DFT results

[MN12-SX] Zn8SSeTe6 (space group Pmm2): calculated largest spacing between adjacent energy levels near the Fermi level = 1.872 eV, calculated E_gap (HOMO-LUMO) = 1.872 eV
[MACE-MPA-0 (machine-learned potential)] beta-Nb2C (space group P-31m), Na substituting for Nb, 1/18 substitution: substitutional energy = 3.44 eV
[r²SCAN+D3(BJ)-ATM] CeRu2P2 (space group I4/mmm), S substituting for P, 1/10 substitution: substitutional energy = 0.92 eV
[r²SCAN+rVV10] CrAuF6 (space group R-3), neutral Cr vacancy defect, pure-element reservoirs, 32-atom supercell: E_form = 10.35 eV
[r2SCAN meta-GGA] Mg6IrPd2 (space group P-3m1): E_f = -0.41 eV per atom
[vdW-DF-cx] CsAg3F6 (space group P1), Cd substituting for Ag (site 1 of 3), 1/9 substitution: calculated largest spacing between adjacent energy levels near the Fermi level = 1.615 eV, calculated E_gap (HOMO-LUMO) = 0.000 eV
[SG4] BaMg2Ag4 (space group I4/mmm), Ca substituting for Mg, 1/8 substitution: DOS near EF (about ±0.4 eV) = 0.406 states/eV per atom
[HSE06 hybrid DFT] Sc2PdAu (space group P4/mmm): average Fermi velocity = 7.039 10⁵ m/s
[r2SCAN meta-GGA] Ca3TaN3 (001) (space group Cmcm), 12.7 Å thick layer: specific surface energy = 0.87 J/m^2
[DFT (PBEsol)] KRhF6 (11-20) (space group R-3m), 3.8 Å thick layer: DOS near EF (about ±0.2 eV) = 0.964 states/eV per atom, spin polarization near the Fermi level = -100 %, largest local magnetic moment (spin contribution) = 0.931 μ_B
[DFT (PBEsol)] Mg2Pb2SnS5 (11-20) (space group R-3m), 5.9 Å thick layer: ionization potential (IP) = 4.30 eV
[HSE06 hybrid DFT] tetragonal LiYF4 (001), 13.3 Å thick layer: ionization potential (IP) = 10.33 eV
[EAM (force field)] Co2NiAl5 (space group R-3m): isotropic shear modulus μ (Hill approximation) = 34.55 GPa, polycrystalline Young's modulus (Hill) = 89.93 GPa, elastic constant C11 = 139.8 GPa, elastic constant C12 = 62.79 GPa, elastic constant C13 = 48.38 GPa, elastic constant C33 = 96.59 GPa
[DFT (PBEsol)] D0c Pt3Al, Si substituting for Al, 1/8 substitution: substitutional energy = 0.76 eV
[r2SCAN meta-GGA] Sr2HfSnO6 (space group I4/m) (remark: doubtful): harmonic average of the effective mass of holes over crystal directions = 1.942 m_0
[DFT (PBEsol)] Zn6InGa8 (space group R-3), neutral Ga vacancy defect (next to 6 Ga, 1 In and 3 Zn), periodic cell with 30 atoms: DOS near EF (about ±0.4 eV) = 0.346 states/eV per atom
[r2SCAN meta-GGA] Y5HfN6 (010) (space group C2/m), 15.2 Å thick layer: workfunction = 2.56 eV
[HSE06 hybrid DFT] La2PtSe (space group P63/mmc), (11-20) surface, 6.2 Å film (remark: doubtful: this k-mesh is coarse for a metal): ionization potential (IP) = 2.91 eV
[DFT-LDA] Sc2InAl3N6 (space group P-3m1): calculated largest spacing between adjacent energy levels near the Fermi level = 1.076 eV, calculated E_gap (HOMO-LUMO) = 1.076 eV
[AM05] In2Al2BAs5 (space group R3m), neutral In vacancy defect (site 2 of 2), pure-element reservoirs, 40-atom supercell (remark: doubtful: it includes the strain energy of another functional's geometry): E_form = 1.87 eV
[HSE06 hybrid DFT] Pd3Au4 (space group Immm), (010) surface, 3.9 Å film (remark: doubtful: it includes the strain energy of another functional's geometry): specific surface energy = 1.33 J/m^2
[r2SCAN meta-GGA] Pt2Si3 (space group P6_3/mmc), Re substituting for Si (4-fold site), 1/18 substitution: DOS near EF (about ±0.4 eV) = 0.310 states/eV per atom
[PBEsol+D3(BJ)] KNa2P (space group Pmmn): calculated Eg = 0.25 eV
[DFT (PBEsol)] Co5Pt6Cu (space group Cmmm): DOS near EF (about ±0.4 eV) = 1.088 states/eV per atom, spin polarization near the Fermi level = -49.48 %, isotropic shear modulus μ (Hill approximation) = 112.8 GPa, polycrystalline Young's modulus (Hill) = 293.0 GPa, largest local magnetic moment (spin contribution) = 1.918 μ_B, isotropic Poisson ratio (VRH) = 0.299